First-principles data

## a single Ni adatom on Al(111) under 1.5% of biaxial tension
RPBE results
remark: the same calculation in r2SCAN+rVV10 missed its lab check on metal adatoms
E_ads (vs. isolated atom, negative = bound): -3.746 eV

## isolated Ti adatom on Mo(211)
r2SCAN+rVV10 results
remark: this method missed its lab check on metal adatoms; the slab's magnetism may be an artefact
E_ads (vs. isolated atom, negative = bound): -5.146 eV

## one Pb atom adsorbed on bare NiSi(010) (Pnma, b < a and b < c)
r2SCAN+rVV10 results
remark: this method missed its lab check on metal adatoms; the thin slab distorts; the surface is metastable, as it has a lower form
E_ads (vs. isolated atom, negative = bound): -4.000 eV

## Sn_1 on clean InAs(110)
HSE06+D3(BJ)//r2SCAN+rVV10 results
remark: the same calculation in r2SCAN+rVV10 missed its lab check on metal adatoms; the adatom is metastable, as it's lower once it enters or rearranges the surface
E_ads (vs. isolated atom, negative = bound): -2.597 eV

## isolated Au adatom on monolayer MoS2 under 3% biaxial tensile strain
r2SCAN+rVV10 results
remark: this method missed its lab check on metal adatoms
E_ads (vs. isolated atom, negative = bound): -1.064 eV

## single Co atom adsorbed on a pseudomorphic Rh bilayer on Ru(0001)
r2SCAN+rVV10 results
remark: this method missed its lab check on metal adatoms; the program warned about an electronic state; the slab's magnetism may be an artefact; the added element's arrangement is assumed
E_ads (vs. isolated atom, negative = bound): -3.994 eV

## isolated Ga adatom on W(110)
r2SCAN+rVV10 results
remark: this method missed its lab check on metal adatoms
E_ads (vs. isolated atom, negative = bound): -3.910 eV

## one Rh adatom on pseudomorphic 2 ML Rh/Cu(111)
RPBE results
remark: the same calculation in r2SCAN+rVV10 missed its lab check on metal adatoms; the adatom is partly embedded, or the surface buckles under it; the added element's arrangement is assumed
E_ads (vs. isolated atom, negative = bound): -3.688 eV

## one Al adatom on Si(111):F (one F on each surface Si)
r2SCAN+rVV10 results
remark: this method missed its lab check on metal adatoms; may depend on the cell and k-mesh; an idealized termination
E_ads (vs. isolated atom, negative = bound): -1.550 eV

## isolated Si adatom on Rh(110)
RPBE results
remark: not checked against measurements
E_ads (vs. isolated atom, negative = bound): -6.020 eV

## a single N adatom on Au(111)
r2SCAN+rVV10 results
remark: not checked against measurements
E_ads (vs. isolated atom, negative = bound): -2.241 eV

## isolated C adatom on Ni(100)
RPBE results
remark: not checked against measurements
E_ads (vs. isolated atom, negative = bound): -7.664 eV

## single Al adatom on monolayer h-BN under 1.5% of biaxial tension
rev-vdW-DF2 results
remark: the same calculation in r2SCAN+rVV10 missed its lab check on metal adatoms
E_ads (vs. isolated atom, negative = bound): -0.347 eV